1. breaking of the Si-O bond in a cluster model of SiO2, Si(OSiH3)2F-OSiH3, on reaction with OH⁻ in the aqueous phase, 3 extra explicit H2O, [etchant] = 1 M, associative pathway: PBE0-D3(BJ)/SMD//B3LYP-D4 (remark: this method missed its lab check; no saddle was found, so a constrained structure stands in for it) Gibbs free energy of the first transition state (Si-O bond formation) relative to the separated reactants at 25 °C 44.5 kJ/mol
2. hydrolysis of the Si–H bond of SiH(OH)2-H in water, associative route in pure H₂O, 3 explicit waters in addition to the reactants: DLPNO-CCSD(T)/CBS//B3LYP-D4 plus ωB97M-V/SMD solvation (remark: this method missed its lab check; in ωB97M-V/SMD it lies below a neighboring minimum, so is no barrier from that side) free energy of TS1 (Si–O formation with H transfer) relative to the isolated reactants at 25 °C 83.3 kJ/mol
3. the aqueous cleavage of the Si-Si bond of SiF3-SiH2PH2 (a cluster model of phosphorus-doped silicon) by HF2⁻, 3 further explicit waters, etchant at 1 mol/L, associative path: ωB97M-V/SMD//B3LYP-D4 (remark: this method missed its lab check; no saddle was found, so a constrained structure stands in for it) Gibbs free energy of the first transition state (Si-F bond formation) relative to the separated reactants at 25 °C 28.0 kJ/mol
4. the aqueous cleavage of the B-N bond of B(NH2)(OH)-NHB(NH2)2 (a cluster model of boron nitride) by water, 3 further explicit waters, in pure water, associative path: r²SCAN-D4/SMD//B3LYP-D4 (remark: this method missed its lab check; in ωB97M-V/SMD it lies below a neighboring minimum, so is no barrier from that side) Gibbs free energy of the first transition state (B-O bond formation) relative to the separated reactants at 25 °C 69.2 kJ/mol, ΔG‡ for H transfer via TS3 measured from the separated reactants at 25 °C 17.0 kJ/mol
5. cleavage of the Ge-O bond in the Ge model cluster GeH(GeH3)2-OH by aqueous H3PO4, 3 extra explicit H2O, [etchant] = 1 M, associative pathway: ωB97M-V/C-PCM//B3LYP-D4 (remark: this method missed its lab check; no saddle was found, so a constrained structure stands in for it) Gibbs free energy of the first transition state (Ge-O bond formation) relative to the separated reactants at 25 °C 72.0 kJ/mol
6. the aqueous cleavage of the Si-Ge bond of SiF3-Ge(GeH3)3 (a cluster model of SiGe) by F⁻, 3 further explicit waters, etchant at 1 mol/L, associative path: PBE0-D3(BJ)/SMD//B3LYP-D4 (remark: this method missed its lab check; no saddle was found, so a constrained structure stands in for it) Gibbs free energy of the first transition state (Si-F bond formation) relative to the separated reactants at 25 °C 36.8 kJ/mol
7. Si-C bond cleavage of the SiF3-CH2Cl cluster by the OH⁻ anion in aqueous solution (pristine or plasma-exposed low-k film model), 3 extra explicit H2O, [etchant] = 1 M, associative pathway: ωB97M-V/SMD//B3LYP-D4 (remark: this method missed its lab check; no saddle was found, so a constrained structure stands in for it; in ωB97M-V/SMD it lies below a neighboring minimum, so is no barrier from that side) free energy of TS1 (Si–O formation with H transfer) relative to the isolated reactants at 25 °C 29.3 kJ/mol
8. aqueous H2O2 with NH3 oxidizing the Ge-Ge bond of the germanium model cluster Ge(GeH3)2(OH)-GeH3, microsolvated by 3 additional waters, 1 M etchant with its components preassociated, oxidation via a stepwise route: r²SCAN-D4/SMD//B3LYP-D4 (remark: this method missed its lab check; in ωB97M-V/SMD it lies below a neighboring minimum, so is no barrier from that side) free energy of TS1 (Ge–O formation with H transfer) relative to the isolated reactants at 25 °C 27.1 kJ/mol
9. aqueous cleavage of the Si-C bond of SiH-CH2 at a corner of the cage Si4(CH2)6, whose other corners bear H (a cluster model of SiC) by water, associative route in pure H₂O, 3 explicit waters in addition to the reactants: ωB97M-V/C-PCM//B3LYP-D4 (remark: this method missed its lab check; in ωB97M-V/SMD it lies below a neighboring minimum, so is no barrier from that side) first transition-state Gibbs energy referenced to infinitely separated reactants (silicon–oxygen bond formation and 2 hydrogen transfers, 25 °C) 195.4 kJ/mol
10. scission of the Si-N bond of SiF3-N(SiH3)2 (a Si3N4 model cluster) by OH⁻ in aqueous solution, 1 M etchant, no further explicit water, associative path: ωB97M-V/SMD//B3LYP-D4 (remark: this method missed its lab check; no saddle was found, so a constrained structure stands in for it; with so few waters the separated reactants lie too high, so the etchant seems too reactive) Gibbs free energy of the first transition state (Si-O bond formation) relative to the separated reactants at 25 °C 23.6 kJ/mol
11. Si–H bond-breaking reaction of SiH2(GeH3)–H, a cluster model for SiGe, with NH2O⁻(aq), 3 extra explicit H2O, [etchant] = 1 M, associative pathway: ωB97M-V/SMD//B3LYP-D4 (remark: this method missed its lab check; the vibrations don't confirm a saddle) Gibbs free energy of the first transition state (Si-O bond formation) relative to the separated reactants at 25 °C 29.8 kJ/mol
12. germanium–germanium bond cleavage of Ge(GeH3)2(OH)–GeH3 by HF with H3O⁺ in water, modelling germanium, 3 additional explicit water molecules, 1 M preassociated etchant, associative pathway: ωB97M-V/SMD//B3LYP-D4 (remark: this method missed its lab check; a structure keeps a stray imaginary mode) free energy of TS1 (Ge–F formation with H transfer) relative to the isolated reactants at 25 °C 13.8 kJ/mol
13. the aqueous cleavage of the Si-Si bond of Si(SiH3)(OH)2-SiH3 (a cluster model of silicon) by HF2⁻, 1 further explicit water, etchant at 1 mol/L, associative path: ωB97M-V/C-PCM//B3LYP-D4 (remark: this method missed its lab check; the vibrations don't confirm a saddle; with so few waters the separated reactants lie too high, so the etchant seems too reactive) Gibbs free energy of the first transition state (Si-F bond formation) relative to the separated reactants at 25 °C 41.2 kJ/mol
14. HCl attack on a Ge(OH)-OGeOH cluster representing GeO with Ge–O bond rupture in aqueous medium, 3 additional explicit water molecules, 1 M preassociated etchant, associative pathway: LC-ωPBE-D3(BJ)/SMD//B3LYP-D4 (remark: this method missed its lab check; no saddle was found, so a constrained structure stands in for it) Gibbs free energy of the first transition state (Ge-O bond formation) relative to the separated reactants at 25 °C 16.9 kJ/mol
15. aqueous cleavage of the Si-O bond of Si(CH3)(OH)2-OSiH3 (a cluster model of a low-k organosilicate) by water (helped by F⁻), 3 extra explicit H2O, [etchant] = 1 M, associative pathway: ωB97M-V/SMD//B3LYP-D4 (remark: this method missed its lab check; no saddle was found, so a constrained structure stands in for it; in ωB97M-V/SMD it lies below a neighboring minimum, so is no barrier from that side) free energy of TS1 (Si–O formation with H transfer) relative to the isolated reactants at 25 °C 76.2 kJ/mol
16. the aqueous cleavage of the Si-Si bond of Si(SiH3)2F-SiH3 (a cluster model of silicon) by OH⁻ with N(CH3)4⁺, 3 further explicit waters, etchant at 1 mol/L, its parts already together, associative path: ωB97M-V/C-PCM//B3LYP-D4 (remark: this method missed its lab check; in ωB97M-V/SMD it lies below a neighboring minimum, so is no barrier from that side; a structure keeps a stray imaginary mode) free energy of TS1 (Si–O formation with H transfer) relative to the isolated reactants at 25 °C 13.1 kJ/mol
17. H2F3⁻-induced splitting of the B–O bond in the borosilicate glass model BF2-OSi(OH)3 under aqueous conditions, 3 extra explicit H2O, [etchant] = 1 M, associative pathway: ωB97M-V/C-PCM//B3LYP-D4 (remark: this method missed its lab check; no saddle was found, so a constrained structure stands in for it) first transition-state Gibbs energy referenced to infinitely separated reactants (boron–oxygen bond formation and 2 hydrogen transfers, 25 °C) 14.6 kJ/mol
18. aqueous oxidation of the Si-Sb bond of Si(OH)3-SbH2 (a cluster model of antimony-doped silicon) by H2O2, 3 extra explicit H2O, [etchant] = 1 M, multistep oxidation pathway: r²SCAN-D4/SMD//B3LYP-D4 (remark: this method missed its lab check; in ωB97M-V/SMD it lies below a neighboring minimum, so is no barrier from that side) free energy of TS1 (Si–O formation with H transfer) relative to the isolated reactants at 25 °C 53.6 kJ/mol
19. Si–Si bond cleavage in the silicon cluster model Si(SiH3)2F-SiH3 by HF2⁻ in the presence of NH4⁺ in aqueous solution, 3 additional explicit water molecules, 1 M preassociated etchant, associative pathway: r²SCAN-D4/SMD//B3LYP-D4 (remark: this method missed its lab check; no saddle was found, so a constrained structure stands in for it) free energy of TS1 (Si–F formation with H transfer) relative to the isolated reactants at 25 °C 42.1 kJ/mol
20. NbO(OH)2-NHNbO(OH)2 + H2O2 reaction (aq, Nb–N cleavage, O–O retained, cluster model of oxidized Nb nitride surface), 3 extra explicit H2O, [etchant] = 1 M, incoming ligand coordinates to the metal first: PBE0-D3(BJ)/SMD//B3LYP-D4 (remark: this method missed its lab check; in ωB97M-V/SMD it lies below a neighboring minimum, so is no barrier from that side; includes the metal's uptake of water; the metal may hold too few waters; forms with a further bridge, which can be much lower, were left out) Gibbs free energy of the first transition state (Nb-O bond formation) relative to the separated reactants at 25 °C -46.1 kJ/mol
21. the aqueous cleavage of the Si-H bond of Si-H at a corner of a ten-atom cage cut from silicon and capped with H, as on a (111) face (a cluster model of silicon) by F⁻ with NH4⁺, 3 further explicit waters, etchant at 1 mol/L, its parts already together, associative path: r²SCAN-D4/SMD//B3LYP-D4 (remark: this method missed its lab check; no saddle was found, so a constrained structure stands in for it; in ωB97M-V/SMD it lies below a neighboring minimum, so is no barrier from that side) Gibbs free energy of the first transition state (Si-F bond formation) relative to the separated reactants at 25 °C 59.6 kJ/mol
22. OH⁻-induced rupture of the Ge–Ge bond in the model germanium cluster Ge(GeH3)3-GeH3 in water with N(CH3)4⁺ present, with 3 extra waters treated explicitly, 1 mol L⁻¹ preassembled etchant, direct pathway involving no adduct: PBE0-D3(BJ)/SMD//B3LYP-D4 (remark: this method missed its lab check; no saddle was found, so a constrained structure stands in for it) free energy of TS1 (forming Ge-O, breaking Ge-Ge) relative to isolated reactants at 25 °C 102.7 kJ/mol
23. Si–C bond breaking by F⁻ in aqueous solution for SiF3–CH2NH2, a cluster model of an unexposed or plasma-treated low-k dielectric film, 3 extra explicit H2O, [etchant] = 1 M, associative pathway: PBE0-D3(BJ)/SMD//B3LYP-D4 (remark: this method missed its lab check; no saddle was found, so a constrained structure stands in for it) free energy of TS1 (Si–O formation with H transfer) relative to the isolated reactants at 25 °C 42.5 kJ/mol
24. the aqueous cleavage of the Ge-H bond of Ge(SiH3)3-H (a cluster model of SiGe) by OH⁻ with N(CH3)4⁺, 3 further explicit waters, etchant at 1 mol/L, its parts already together, direct path with no adduct: LC-ωPBE-D3(BJ)/SMD//B3LYP-D4 (remark: this method missed its lab check; no saddle was found, so a constrained structure stands in for it) Gibbs free energy change from the isolated reactants to the first transition state, where the germanium–oxygen bond forms and the germanium–hydrogen bond breaks, at 25 °C 126.5 kJ/mol